Calculated properties

Crystal  Space group  System  Functional  Remark  Result
gas-phase reaction TaEtCl4 → TaHCl4 + C2H4  -  -  ωB97M-V//PBE0-D3(BJ)  not checked against measurements  heat of reaction at 298 K (ΔH, negative if exothermic) 121.9 kJ mol⁻¹; reaction Gibbs energy, Δ_rG, at T = 298 K and p = 1 bar 76 kJ mol⁻¹; reaction Gibbs energy, Δ_rG, at T = 500 K and p = 1 bar 44 kJ mol⁻¹; reaction Gibbs energy, Δ_rG, at T = 700 K and p = 1 bar 13 kJ mol⁻¹
β-Si3N4  -  substitutional Fe on the Si site (FeSi), charge +1, spin 5/2, about Cs symmetry, nucleus: Fe with 4 N at 1.84 to 2.00 Å, part of the defect and with the most spin  HSE06  a state with opposed spins is lower; not HSE06's ground state  N↑ − N↓ in the atom's Voronoi cell 3.833 electrons; s-projected spin magnetization within the atom's PAW sphere 0.021 electrons; site-projected net spin of p character (PAW sphere) 0.081 electrons; atomic d spin population ρ_d (PAW sphere) 3.650 electrons
CH3CHCHC adsorbed on Si-terminated ZrSi2(021) (axes c < a < b)  -  -  RPBE//rev-vdW-DF2  the same calculation in rev-vdW-DF2 missed its lab check  formation energy relative to CH4(g) and H2(g) 4.72 eV
diamond cubic Si  Fd-3m  interstitial Re, charge 0, spin 1/2, about D2 symmetry, nucleus: Si with 4 Si at 2.32 to 2.39 Å and 1 Re at 2.45 Å, 2.45 Å from the atom with the most spin, mean of 4 alike  r2SCAN on HSE06 geometries  sensitive to the k-mesh; the isotropic part lacks core polarization  ²⁹Si isotropic hf coupling (A_xx + A_yy + A_zz)/3 -14.9 MHz; ²⁹Si anisotropic hyperfine parameter b (with A∥ = a + 2b) -9.88 MHz
rock-salt MgO with 1 Be for Mg in 16 formula units  -  (001) film at +1% biaxial strain, space group Cm, pseudocubic axes a ≤ b  LDA  the same calculation in r2SCAN+rVV10 missed its lab check; r2SCAN+rVV10 missed a lab check of how strain shifts anatase's soft mode  wavenumber of the soft transverse optical phonon polarised along a 381 1/cm; soft-mode frequency along the b axis 381 1/cm; frequency of the soft mode polarized along c 406 1/cm; fraction of the a-axis ionic permittivity due to the soft mode 0.16; relative weight of the soft mode in the phonon part of the permittivity (E ∥ b) 0.16; soft-mode fraction of the ionic dielectric tensor component ε_ion,cc 0.21
gaseous RhMe(CO)3  -  name: tricarbonyl(methyl)rhodium  B2GP-PLYP-D3(BJ)//ωB97X-D3(BJ)  not checked against measurements  ionization energy without geometry relaxation 8.65 eV; IE_ad 8.49 eV; VEA 0.74 eV; adiabatic electron affinity 1.00 eV; vertical photodetachment energy of the anion 1.10 eV
NiAl  Pm-3m  free-standing 1.29 nm thick (100) film, 9 atomic layers, both faces Al-terminated, with 6.1 Cl atoms/nm² adsorbed in an ordered layer on the top face, 300 K, current along [011]  RPBE on rescaled r2SCAN geometries  not checked against measurements  Sharvin conductance per width G_Sh/W at a Fermi-level offset of -0.2 eV 15.3 G₀/nm; Sharvin conductance per width G_Sh/W at a Fermi-level offset of -0.1 eV 15.0 G₀/nm; Sharvin conductance per width G_Sh/W at a Fermi-level offset of +0.1 eV 16.0 G₀/nm; Sharvin conductance per width G_Sh/W at a Fermi-level offset of +0.2 eV 15.0 G₀/nm
complexation of [ZrCl(OH)3(H2O)2] by Cl⁻ in water that consumes H⁺ and yields [ZrCl2(OH)2(H2O)2] plus H2O  -  -  LC-ωPBE-D3(BJ)/SMD//B3LYP-D4 with no outer waters and a literature proton hydration energy  not checked against measurements, and ωB97M-V/SMD's mean absolute error on binding constants is 8.1 log units  log K_eq at 25 °C 9.6
amorphous Al2O3 film surface with an areal OH density of 7.2/nm²  -  reaction [C5H9O2]* + MoO2Cl2 → Cl* + [C5H9O2]MoO2Cl at a full inhibitor layer of pivalic acid (bound by tBuCOOH + OH* → C5H9O2* + H2O; 3.6 per nm²), less one molecule per cell,, 1.11 nm² cell  HSE06-D3(BJ)//r2SCAN+rVV10  not checked against measurements; from a constrained structure, not a true saddle; one patch of a glass that a learned potential made; the products lie above the transition state; the slab has a lower form  saddle-point energy relative to the isolated reactants 0.77 eV
gas-phase dissociative ionization e⁻ + c-Si5H10 → H9Si5⁺ (SMILES [SiH]1[SiH2][SiH2][SiH2][SiH2]1) + H + 2 e⁻  -  parent molecule: cyclopentasilane  ωB97M-V//ωB97X-D3(BJ)  not checked against measurements  minimum energy thermochemically required for the reaction at 0 K 10.28 eV
amorphous SiO2 film surface with an areal OH density of 4.1/nm²  -  reaction O-[C3H9Si]* + Mo(NMe2)4 → O-Mo(NMe2)3* + [C3H9Si]NMe2 (Mo(NMe2)4 = tetrakis(dimethylamido)molybdenum) at a full inhibitor layer of (dimethylamino)trimethylsilane (bound by SiMe3(NMe2) + H* → SiC3H9* + C2H7N; 2.8 per nm²), 1.45 nm² cell  optB88-vdW//r2SCAN+rVV10  not checked against measurements; one patch of a glass that a learned potential made; the slab has a lower form  saddle-point energy relative to the isolated reactants 1.99 eV; activation energy from the adsorbed state 2.76 eV; energy of the separated products relative to the separated reactants -0.02 eV
ZrO2 (Pca2₁) doped with C at 3.12% of the cation sublattice  -  stress-free, one quasi-random Zr31CO64 cell  PBEsol  not checked against measurements  mean electronic dielectric constant 5.42
amorphous In-Ga oxide (In:Ga = 3:1)  -  O atom (bonded to 3 In; 2.93 Å from the defect) at an O vacancy holding one H (charge +1; as H on metal; the missing O was bonded to 4 In; nearest metals In at 2.1 Å, In at 2.2 Å, In at 2.3 Å, In at 3.0 Å and Ga at 3.3 Å)  r2SCAN  not checked against measurements; a learned potential made the glass; without the cell's charged background, about 0.2 eV higher per unit of positive charge; with the core hole its sign may differ  O 1s binding energy shift in the initial-state approximation, relative to the O mean in the pristine film -0.15 eV; O 1s binding energy shift in the initial-state approximation, relative to the same atom without the defect 0.15 eV
formation of P(O)(OH)2(OSiH(OH)2) and SiH3(OH) from H3PO4 and SiH(OH)2(OSiH3) in water  -  undissociated molecules at 1 mol/L in pure water, no explicit solvent  r2SCAN-D4/SMD//B3LYP-D4  checked against only a few measurements  reaction Gibbs energy Δ_rG at 25 °C 12.4 kJ mol⁻¹
pristine Mo(110)  -  Cl atom (bonded to 3 Mo of the surface) of the adsorbed product of the step TiCl4 → TiCl3* + Cl*, coverage 0.89 per nm²  PBEsol ΔSCF on r2SCAN+rVV10 geometries  its lab check passed, but had no case like this; the product may have lower forms  Cl 2p3/2 XPS peak position on a Fermi-referenced binding-energy scale calibrated with one measured line 199.44 eV
Sb-doped 4H-SiC (P6₃mc, 1.0×10²¹ cm⁻³, 2.08% of Si sites substituted)  -  periodic array of neutral dopants, site beside 4 C (hexagonal), at the undoped r2SCAN lattice, site symmetry 3m, no spin-orbit coupling  TASK on r2SCAN geometries  the same calculation in HSE06 missed its lab check; another form is close in energy, and other methods may prefer it  height of the Fermi level above the valence band top 3.291 eV; electron conductivity effective mass 0.420 mₑ; bare plasma frequency ω_p 1.82 eV
reaction tmm* → CH2C(CH)CH2* + H* on Ru(10-11)  -  tmm: trimethylenemethane  harmonic transition-state theory on rev-vdW-DF2  this method missed its lab check on barriers  log10(k_f/s⁻¹) at 200 °C 9.1; log10(k_f/s⁻¹) at 300 °C 9.9; log10(k_f/s⁻¹) at 400 °C 10.4; log10(k_rev/s⁻¹) at 300 °C, per site at unit coverages 7.6
the first transition state in the aqueous cleavage of the Si-Si bond of Si(OH)F2-SiH3 (a cluster model of silicon) by F⁻  -  3 further explicit waters, etchant at 1 mol/L, associative path; at this point: Si-F forms  ωB97M-V/SMD//B3LYP-D4  -  Si–Si(leaving group) Wiberg bond index 0.91; partial charge on the central Si from IAO population analysis 1.62 e; IAO charge q(Si) of the leaving atom 0.32 e; Wiberg bond order of the Si–F bond being formed 0.16
amorphous InGaZnO_x (In/Ga/Zn molar ratio 5/1/6)  -  Zn atom (bonded to 4 O; 3.48 Å from the defect) at an O vacancy (charge 0; the missing O was bonded to 2 In and 1 Ga; nearest metals Ga at 1.5 Å, In at 1.8 Å, Zn at 3.2 Å, In at 3.3 Å and Zn at 3.4 Å)  r2SCAN  not checked against measurements; a learned potential made the glass; includes a lasting rearrangement of the glass; with the core hole its sign may differ  Zn 1s binding energy shift in the initial-state approximation, relative to the Zn mean in the pristine film 0.17 eV; Zn 1s binding energy shift in the initial-state approximation, relative to the same atom without the defect -0.10 eV
a free-standing (111) film of 2 cation layers cut from monoclinic (P21/c) ZrO2  -  with 4 H2O taken up on each face per 49 Å² cell  LDA on r2SCAN+rVV10 geometries  not checked against measurements  energy above the monoclinic bulk (space group P21/c), with H2O referenced to the free molecule at 0 K -393.3 meV per cation
dimerized Si0.5Ge0.5(100)-(2×1) with all dimer atoms singly capped by hydrogen  -  etch step (*Ge)(*GeH)(*Si)Si(OH) + H2O(g) → (*Ge)(*GeH)Si(OH)2 + *SiH (H2O breaking the Si-Si back bond), at the Si that starts bonded to O at 1.66, Si at 2.36, Ge at 2.40 and Ge at 2.47 Å, whose 2.36 Å bond breaks, 1.22 nm² cell  transition-state theory on HSE06-D3(BJ)//r2SCAN+rVV10  r2SCAN+rVV10 missed its lab check on barriers; one random arrangement of the alloy  log₁₀[r(1 Torr, 25 °C)/s⁻¹] for reaction from the gas phase (r per free site) -16.9; log₁₀[r(1 Torr, 250 °C)/s⁻¹] for reaction from the gas phase (r per free site) -8.8; log₁₀[r(1 Torr, 600 °C)/s⁻¹] for reaction from the gas phase (r per free site) -4.4; log10(k/s⁻¹) for barrier crossing from the adsorbed state at 25 °C -14.5; log10(k/s⁻¹) for barrier crossing from the adsorbed state at 250 °C -3.4; log10(k/s⁻¹) for barrier crossing from the adsorbed state at 600 °C 2.6
AlCu  C2/m  substitutional Ni on the Cu site (NiCu), the 4i Cu site whose nearest neighbor is Al at 2.49 Å, cell with β = 125°  PBEsol + defect scattering theory  not checked against measurements  direction-averaged residual resistivity per atomic percent in the dilute limit 0.987 μΩ cm per at.%
gas-phase dissociative ionization e⁻ + Sb(vinyl)Cl2 → SbCl2 + C2H3⁺ + 2 e⁻  -  -  r2SCAN-D4//ωB97X-D3(BJ)  not checked against measurements  minimum energy thermochemically required for the reaction at 0 K 11.35 eV
gas-phase dissociative ionization e⁻ + BH2Et → BH2 + C2H5⁺ + 2 e⁻  -  -  CCSD(T)//ωB97X-D3(BJ)  not checked against measurements  minimum energy thermochemically required for the reaction at 0 K 12.42 eV
Σ31 (651)[-111] symmetric tilt grain boundary in fcc Ir  -  -  r2SCAN + Landauer transport  this method missed its lab check; may not be converged  area-specific resistance 0.517 fΩ m²; R̄ 51.0 %; conductance per area from the Landauer formula 0.9867 ×10¹⁵ S/m²
Σ17 [1-10] symmetric tilt boundary with (334) boundary planes in CsCl-type RuAl  -  -  PBEsol  not checked against measurements  work of separation per unit area 4.36 J/m²
the reaction RhCp(CO)2* → Rh(CO)2* + (Cp)* on Rh(211)  -  -  optB88-vdW//rev-vdW-DF2  the same calculation in rev-vdW-DF2 missed its lab check; it probably has a faster way to split; no saddle was found on the path  E_a,app along the proposed path (gas-phase reactant as reference) -4.41 eV
free-standing (11-20) film of 3 cation layers cut from hexagonal (P-3m1) La2O3  -  indexed on a 3.9 × 3.9 × 6.1 Å cell, bare  one-shot HSE06 on r2SCAN+rVV10 orbitals and geometries  not checked against measurements; the k-mesh can miss a band edge  depth of the bulk conduction band minimum below the mean vacuum level of the two faces -0.23 eV
surface reaction H2O* + Cl* ⟶ HCl* + OH* on the Al/Co-terminated CoAl(110) slab  -  -  RPBE//rev-vdW-DF2  -  activation barrier from reactants adsorbed at infinite separation 1.14 eV
amorphous Al2O3 film on amorphous InGaZnO4  -  Zn atom (bonded to 4 O at 1.91 to 2.21 Å; 3.9 Å from the defect's centre; 1.8 Å into the amorphous InGaZnO4 from the interface) at an O vacancy with added 2 H (charge +4; 1.8 Å into the amorphous InGaZnO4 from the interface) in a stack  r2SCAN ΔSCF on HSE06 geometries  atoms' shifts narrowly missed their lab check; one small model of the interface; includes a wider rearrangement of the stack; atoms move off their sites; the passivant doesn't stay bonded at the defect; the defect has rebonded away from its first site  ΔBE (Zn 2p, same atom, with defect minus without) 0.86 eV
amorphous ternary oxide containing indium and zinc in a mole ratio of 1 to 2  -  O atom (bonded to 4 In; 2.70 Å from the defect) at an O vacancy (charge 0; the missing O was bonded to 1 In and 3 Zn; nearest metals In at 1.3 Å, Zn at 1.7 Å, Zn at 2.4 Å, Zn at 2.6 Å and Zn at 3.5 Å)  r2SCAN  not checked against measurements; a learned potential made the glass; with the core hole its sign may differ  O 1s binding energy shift in the initial-state approximation, relative to the O mean in the pristine film 0.35 eV; O 1s binding energy shift in the initial-state approximation, relative to the same atom without the defect 0.20 eV
rock salt MgO  -  substitutional B on the O site (BO), charge +3, B relaxed off the site, like an interstitial beside a vacancy, no free-carrier scattering, 1e20 defects/cm³  HSE06 (partly with r2SCAN force constants) + T-matrix and Boltzmann transport  the same calculation in r2SCAN missed its lab check on dopants that give free carriers  LTC at 300 K with the defect modelled solely by its mass difference ΔM 54.5 W/mK